Calculated properties

gaseous Sc(vinyl)3, name: trivinylscandium by ωB97X-D3(BJ) → Hirshfeld charge of the scandium atom 0.50 e, Hirshfeld charge on each vinyl ligand -0.17 e